First-principles data

compound, system, functional, remark, result
clean InAs(110) surface, "C atom (in C2H6Al; bonded to 3 H and Al; C-Al 1.95 Å) of the adsorbed product of the step AlMe3 → AlMe2* + Me*, surface coverage 0.64 nm⁻²", r²SCAN ΔSCF on r²SCAN+rVV10 geometries, not checked against measurements; the product may have lower forms, "C 1s core-electron binding energy shift (ΔCEBE) relative to C attached to 3 H and Al in an isolated Al(CH3)3 molecule -1.28 eV; C 1s XPS binding energy shift due to initial-state effects, relative to C attached to 3 H and Al in trimethylaluminum (TMA) vapor 0.38 eV; screening (final-state) component of the C 1s XPS shift relative to C bonded to 3 H and Al in free Al(CH3)3 molecules -1.66 eV"
bare Ta(110), "C atom (in C10H8Mg; bonded to 2 C and Mg, and to 3 Ta of the surface; one of 2 alike) of reacted MgCp2 (split into C10H8Mg (on Ta) and 2 × H (on Ta)), coverage 0.81 per nm²", PBEsol ΔSCF on r²SCAN+rVV10 geometries, not checked against measurements; other products may be lower, "core-level C 1s binding-energy shift (relative to C bonded to H, 2 C and Mg in gaseous MgCp2, after adding the adsorbate-free surface's work function) -1.29 eV"
bare β-Ga2O3(010), "C atom (bonded to H and 2 C; one of 3 alike) of intact adsorbed pyridine, coverage 0.73 per nm²", HSE06 ΔSCF on r²SCAN+rVV10 geometries, "not checked against measurements; the surface is metastable, as it has a lower form", "ΔEB(C 1s) vs. C bonded to H and 2 C in pyridine gas, averaged over 3 such atoms 0.78 eV"
"Si(100)-(2×1) with every dimer capped by one OH and one H, the OH groups aligned on one side of the row", "C atom (in C4H12NSi; bonded to 3 H and C; one of 2 alike) of the adsorbed product of the step O-H* + SiH2(NEt2)2 → O-SiH2(NEt2)* + HNEt2, surface coverage 0.85 nm⁻²", r²SCAN ΔSCF on r²SCAN+rVV10 geometries, "not checked against measurements; the surface is metastable, as it has a lower form; the product may have lower forms", ΔEB(C 1s) versus C bonded to 3 H and C in H2Si(NEt2)2 vapour -0.48 eV; initial-state part of the C 1s shift (relative to C bonded to 3 H and C in gaseous SiH2(NEt2)2) 0.49 eV; final-state (screening) part of the C 1s shift (relative to C bonded to 3 H and C in gaseous SiH2(NEt2)2) -0.97 eV
amorphous HfO2 with 6.7 F per nm², "C atom (bonded to 2 H, C and Al; C-C 1.54 Å, C-Al 1.96 Å) of intact adsorbed AlEt3, coverage 0.84 per nm²", PBEsol ΔSCF on r²SCAN+rVV10 geometries, "not checked against measurements; one small patch, and a learned potential made the glass; the surface is metastable, as it has a lower form", "core-level shift (CLS) of C 1s relative to carbon bonded to 2 H, one C and one Al in the free AlEt3 molecule -0.88 eV"
a-Al2O3 (7.2 OH/nm²), "C atom (in a molecule with no bond to the surface; bonded to 2 H and 2 C; one of 2 alike) of intact adsorbed tricarbonyl(1,3-cyclohexadiene)ruthenium, surface coverage 0.90 nm⁻²", HSE06 ΔSCF on r²SCAN+rVV10 geometries, "not checked against measurements; one small patch, and a learned potential made the glass; the surface is metastable, as it has a lower form", core-level C 1s binding-energy shift (relative to C bonded to 2 H and 2 C in gaseous Ru(chd)(CO)3) -0.63 eV
bare rutile SnO2(110), "C atom (in C3H9Si; bonded to 3 H and Si; C-Si 1.85 Å; one of 2 alike) of reacted SiMe3Cl (split into C3H9Si (on O) and Cl (on Sn)), coverage 0.78 per nm²", PBEsol ΔSCF on r²SCAN+rVV10 geometries, not checked against measurements; other products may be lower, C 1s binding energy shift relative to C bonded to 3 H and one Si in gas-phase SiMe3Cl -0.76 eV
clean Ir(111), "C atom (in C5H7O2; bonded to 3 H and C; one of 2 alike) of the adsorbed product of the step Cu(acac)2 → Cu(acac)* + acac*, surface coverage 0.98 nm⁻²", RPBE ΔSCF on r²SCAN+rVV10 geometries, not checked against measurements; the product may have lower forms, C 1s BE shift from C with 4 bonded H neighbors in CH4 vapor (WF of the adsorbate-free surface added) -0.69 eV
clean Ti(0001), "C atom (in C4H10NSi; bonded to 3 H and N; one of 2 alike) of reacted SiMe2(NMe2)2 (split into C4H10NSi (on Ti), 2 × H (on Ti) and C2H6N (on Ti)), surface coverage 0.84 nm⁻²", PBEsol ΔSCF on r²SCAN+rVV10 geometries, "not checked against measurements; other products may be lower; the hole is probably overscreened in this small cell; a charge-transfer final state, so the main line may lie higher", "EB(C 1s) + Φ(adsorbate-free surface) − EB(C 1s, C bonded to 3 H and N in SiMe2(NMe2)2 gas) -0.49 eV"
hydroxylated wurtzite-phase ZnO(10-10) carrying 3.0 terminal and 3.0 bridging OH with 3.0 co-adsorbed H2O per nm², "C atom (in C2H3O2; bonded to 2 O and C) of reacted acetic acid (split into C2H3O2 (on Zn) and H (on O)), surface coverage 0.75 nm⁻²", PBEsol ΔSCF on r²SCAN+rVV10 geometries, "not checked against measurements; other products may be lower; less sure, as electrons probably drifted into a level that the hole pulls down", C 1s XPS chemical shift referenced to the C atom bonded to C and 2 O in the free AcOH molecule -2.14 eV
bare Co(0001), "C atom (bonded to H and 2 C, and to 3 Co of the surface) of intact adsorbed Pt(MeCp)Me3, coverage 1.19 per nm²", PBEsol ΔSCF on r²SCAN+rVV10 geometries, "not checked against measurements; at best metastable, as a reacted form is lower", "core-level C 1s binding-energy shift (relative to C bonded to H, 2 C and Pt in gaseous Pt(MeCp)Me3, 1.41, 1.43 and 2.33 Å from its heavy neighbours, after adding the adsorbate-free surface's work function) 0.15 eV"
low-cristobalite SiO2 (101) facet carrying trimethylsilyloxy groups at 2.4/nm² and OH at 2.4/nm², "C atom (in a molecule with no bond to the surface; bonded to H and 2 N; C-N 1.32 to 1.35 Å) of intact adsorbed 1,2,4-triazole, surface coverage 0.61 nm⁻²", HSE06 ΔSCF on r²SCAN+rVV10 geometries, not checked against measurements; one of several forms of this termination, "core-level C 1s binding-energy shift (relative to C bonded to H and 2 N in gaseous triazole, 1.32 and 1.36 Å from its heavy neighbours) -0.90 eV"
"O-precovered Ru(0001) (0.25 ML, hcp sites, 2×2)", "C atom (in C8H20N2Si; bonded to 2 H, N and C; C-N 1.50 Å, C-C 1.52 Å; one of 2 alike) of reacted SiH2(NEt2)2 (split into C8H20N2Si (on O and Ru) and 2 × H (on Ru)), surface coverage 0.57 nm⁻²", RPBE ΔSCF on r²SCAN+rVV10 geometries, not checked against measurements; other products may be lower, "core-level C 1s binding-energy shift (relative to C bonded to 2 H, N and C in gaseous SiH2(NEt2)2, after adding the adsorbate-free surface's work function) -0.65 eV"
SiO2/4H-SiC stack with (0001) and (000-1) interfaces (model 3), C atom (bonded to 1 P at 1.81 Å and 3 Si at 1.89 to 2.03 Å; bonded to the added P; 1.3 Å into the 4H-SiC from the interface at the Si face (0001) of 4H-SiC) at a Si dangling bond (backed by three C) with P in place of the Si (charge +1; spin moment 1 μB; 0.8 Å into the 4H-SiC from the interface at the Si face (0001) of 4H-SiC) in a stack, HSE06 ΔSCF, atoms' shifts narrowly missed their lab check; one small model of the interface; the mean of any spin-split line, C 1s BE shift vs. the same atom without the defect 1.34 eV
clean Pd(111), "C atom (bonded to 3 H and C) of intact adsorbed acetic acid, surface coverage 0.95 nm⁻²", RPBE ΔSCF on r²SCAN+rVV10 geometries, "not checked against measurements; the hole is probably overscreened in this small cell; a charge-transfer final state, so the main line may lie higher", "EB(C 1s) + Φ(adsorbate-free surface) − EB(C 1s, C bonded to 3 H and C in AcOH gas) -0.67 eV"
clean Mo(110), "C atom (bonded to 3 H and C; one of 2 alike) of intact adsorbed HNEt2, surface coverage 0.89 nm⁻²", PBEsol ΔSCF on r²SCAN+rVV10 geometries, not checked against measurements, "core-level C 1s binding-energy shift (relative to C bonded to 3 H and C in gaseous HNEt2, after adding the adsorbate-free surface's work function) -0.90 eV"
bare RuAl(110), "C atom (bonded to 3 H and Si; one of 6 alike) of intact adsorbed SiMe3(NHSiMe3), coverage 1.00 per nm²", RPBE ΔSCF on r²SCAN+rVV10 geometries, "not checked against measurements; at best metastable, as a reacted form is lower; the hole is probably overscreened in this small cell; a charge-transfer final state, so the main line may lie higher", "core-level C 1s binding-energy shift (relative to C bonded to 3 H and Si in gaseous SiMe3(NHSiMe3), after adding the adsorbate-free surface's work function) -0.05 eV"
"bare cubic TaN(100), distorted", "C atom (in C3H9Si; bonded to 3 H and Si; one of 3 alike) of reacted SiMe3(OMe) (split into C3H9Si (on N) and CH3O (on Ta)), coverage 0.65 per nm²", PBEsol ΔSCF on r²SCAN+rVV10 geometries, "not checked against measurements; the thin slab distorts; the surface is metastable, as it has a lower form; the slab is probably too thin, so it may be 0.4 eV off; other products may be lower", "core-level C 1s binding-energy shift (relative to C bonded to 3 H and Si in gaseous SiMe3(OMe), after adding the adsorbate-free surface's work function) -1.42 eV"
bare Cu(111), "C atom (in C3NiO3; bonded to O and Ni; one of 3 alike) of the adsorbed product of the step Ni(CO)4 → Ni(CO)3* + CO*, coverage 1.14 per nm²", PBEsol ΔSCF on r²SCAN+rVV10 geometries, not checked against measurements; the product may have lower forms, "C 1s BE shift (adsorbate-free surface WF added, ref. C bound to O and Ni in Ni(CO)4 gas) -2.94 eV"
bare (0001) β-Si3N4, "C atom (bonded to 2 H, N and C; C-N 1.50 Å, C-C 1.52 Å) of intact adsorbed Zr(NEtMe)4, surface coverage 0.67 nm⁻²", r²SCAN ΔSCF on r²SCAN+rVV10 geometries, "not checked against measurements; the surface is metastable, as it has a lower form; partly dissociated, with a bond stretched by over 18%", "C 1s core-electron binding-energy shift referenced to the C with 2 H, N and C neighbours in gas-phase TEMAZr -0.15 eV; initial-state part of the C 1s shift (relative to C bonded to 2 H, N and C in gaseous Zr(NEtMe)4) 0.98 eV; final-state (screening) part of the C 1s shift (relative to C bonded to 2 H, N and C in gaseous Zr(NEtMe)4) -1.13 eV"
clean C54-TiSi2(001) slab, "C atom (in CF; bonded to F, and to 2 Si and 2 Ti of the surface) of reacted CF2 (split into CF (on Si and Ti) and F (on Ti)), surface coverage 0.64 nm⁻²", PBEsol ΔSCF on r²SCAN+rVV10 geometries, "not checked against measurements; the thin slab distorts; the surface is metastable, as it has a lower form; other products may be lower", C 1s BE shift from C with 2 bonded F neighbors in CF2 vapor (WF of the adsorbate-free surface added) -9.33 eV
4H-SiC, "substitutional P impurity at the Si site complexed with a substitutional Be impurity at the Si site, 4H polytype, charge -1, on the Si site with 4 C at 1.88 to 1.89 Å and the Si site with 4 C at 1.89 to 1.90 Å, atom: C with 1 P at 1.76 Å, 2 Si at 1.87 Å and 1 Be at 1.97 Å, 1.8 Å from the defect", r²SCAN ΔSCF, such values missed their lab check, "C 1s XPS chemical shift vs. the equivalent site in the defect-free crystal -0.52 eV; C 1s binding energy minus its site-averaged value in the defect-free lattice -0.55 eV; initial-state component of the carbon 1s XPS chemical shift, referenced to the same crystallographic site in the defect-free host -0.48 eV; ΔEB(C 1s) due to final-state effects (vs. the same site in the pristine host) -0.04 eV"
hydroxylated m-ZrO2(001) slab with 7.5 bridge-bonded OH per nm² of surface, "C atom (in CH3AlCl; bonded to 3 H and Al) of the adsorbed product of the step O-H* + AlMe2Cl → O-AlMeCl* + CH4, surface coverage 0.93 nm⁻²", HSE06 ΔSCF on r²SCAN+rVV10 geometries, not checked against measurements; the product may have lower forms, C 1s core-level shift with respect to C bound to 3 H and Al in gaseous dimethylaluminum chloride -1.92 eV
diamond (C), "substitutional Sn impurity complexed with a substitutional N impurity, charge -1, atom: C with 3 C at 1.48 to 1.54 Å and 1 Sn at 2.32 Å, 2.2 Å from the defect", HSE06 ΔSCF on r²SCAN geometries, such values missed their lab check; one k-point can split like atoms by about 0.3 eV, C 1s core-level binding energy shift from the defect-free crystal -3.86 eV
"(111) facet of MgO, hydroxylated to 13.1 bridging OH per nm²", "C atom (bonded to 2 F, and to O of the surface) of intact adsorbed CF2, surface coverage 1.09 nm⁻²", r²SCAN ΔSCF on r²SCAN+rVV10 geometries, "not checked against measurements; at best metastable, as a reacted form is lower", "EB(C 1s) − EB(C 1s of C bonded to 2 F in gas-phase CF2) -6.69 eV; C 1s BE shift, initial-state part (reference: C bonded to 2 F in gas-phase CF2) -4.08 eV; electronic relaxation part of the carbon 1s XPS shift, referenced to C attached to 2 F in CF2 vapour -2.61 eV"
clean GaAs(110) surface, "C atom (bonded to H and 2 C; one of 5 alike) of intact adsorbed aniline, surface coverage 0.74 nm⁻²", HSE06 ΔSCF on r²SCAN+rVV10 geometries, "not checked against measurements; less sure, as electrons probably drifted into a level that the hole pulls down", "C 1s BE shift vs. C bound to H and 2 C in aniline vapor, averaged over 5 such atoms 0.00 eV"
clean W(110), "C atom (bonded to 2 H and 2 C; C-C 1.51 to 1.52 Å) of intact adsorbed BuNH2, surface coverage 0.88 nm⁻²", r²SCAN ΔSCF on r²SCAN+rVV10 geometries, not checked against measurements, "core-level C 1s binding-energy shift (relative to C bonded to 2 H and 2 C in gaseous BuNH2, 1.52 and 1.53 Å from its heavy neighbours, after adding the adsorbate-free surface's work function) -0.57 eV; initial-state part of the C 1s shift (relative to C bonded to 2 H and 2 C in gaseous BuNH2, 1.52 and 1.53 Å from its heavy neighbours, after adding the adsorbate-free surface's work function) 1.80 eV; final-state (screening) part of the C 1s shift (relative to C bonded to 2 H and 2 C in gaseous BuNH2, 1.52 and 1.53 Å from its heavy neighbours, after adding the adsorbate-free surface's work function) -2.37 eV"
clean Cu2O(111) surface, "C atom (in C2H6Ga; bonded to 3 H and Ga; one of 2 alike) of reacted GaMe3 (split into C2H6Ga (on O) and CH3O (with O from the slab, with no bond to the surface)), surface coverage 0.81 nm⁻²", r²SCAN ΔSCF on r²SCAN+rVV10 geometries, "not checked against measurements; another termination may be more stable; the surface is metastable, as it has a lower form; includes a rearrangement of the slab; other products may be lower", chemical shift ΔEb of the C 1s core level relative to C with 3 H and one Ga as bonded neighbours in an isolated Ga(CH3)3 molecule -0.87 eV; carbon 1s initial-state core-level shift relative to C bonded to 3 H and Ga in gaseous GaMe3 0.55 eV; final-state part of the C 1s binding-energy shift vs. C bonded to 3 H and Ga in gas-phase TMGa -1.42 eV
pristine NiSi(010) in the Pnma setting with b as the smallest lattice parameter, "C atom (bonded to 3 H and Al) of intact adsorbed AlMeCl2, surface coverage 0.89 nm⁻²", PBEsol ΔSCF on r²SCAN+rVV10 geometries, "not checked against measurements; the thin slab distorts; the surface is metastable, as it has a lower form; at best metastable, as a reacted form is lower; a charge-transfer final state, so the main line may lie higher", "core-level C 1s binding-energy shift (relative to C bonded to 3 H and Al in gaseous AlMeCl2, after adding the adsorbate-free surface's work function) -2.12 eV"
bare CoSi2(111) slab whose topmost trilayer is Si–Co–Si, "C atom (bonded to H and 2 C, and to Co of the surface; one of 2 alike) of intact adsorbed CpH, surface coverage 0.91 nm⁻²", PBEsol ΔSCF on r²SCAN+rVV10 geometries, not checked against measurements, "core-level C 1s binding-energy shift (relative to C bonded to H and 2 C in gaseous CpH, C-C 1.35 to 1.46 Å, after adding the adsorbate-free surface's work function) -1.06 eV"
clean TiN(100) surface, "C atom (in C4H10N; bonded to 2 H, N and C; one of 2 alike) of the adsorbed product of the step Ta(NtBu)(NEt2)3 → Ta(NtBu)(NEt2)2* + NEt2*, surface coverage 0.86 nm⁻²", r²SCAN ΔSCF on r²SCAN+rVV10 geometries, not checked against measurements; the product may have lower forms; the hole is probably overscreened in this small cell, "core-level C 1s binding-energy shift (relative to C bonded to 2 H, N and C in gaseous Ta(NtBu)(NEt2)3, a mean over 6 such atoms, after adding the adsorbate-free surface's work function) -1.74 eV; final-state (screening) part of the C 1s shift (relative to C bonded to 2 H, N and C in gaseous Ta(NtBu)(NEt2)3, a mean over 6 such atoms, after adding the adsorbate-free surface's work function) -1.63 eV"